DFT results

bare Ru(0001), surface Ru atom (bonded to H and 9 Ru, and to C of the adsorbate; level with the adsorbate-free surface's top heavy atom; one of 4 alike) beside intact adsorbed HfCp2Me2, coverage 0.99 per nm² by r²SCAN ΔSCF on r²SCAN+rVV10 geometries (remark: its lab check passed, but had no case like this; partly dissociated, with a bond stretched by over 18%) → core-level Ru 3d5/2 binding energy (from the Fermi level, calibrated to one measured line) 279.74 eV, core-level Ru 3d5/2 binding-energy shift (relative to the substrate's own line) -0.26 eV, initial-state part of the Ru 3d5/2 shift (relative to the substrate's own line) -0.22 eV, final-state (screening) part of the Ru 3d5/2 shift (relative to the substrate's own line) -0.04 eV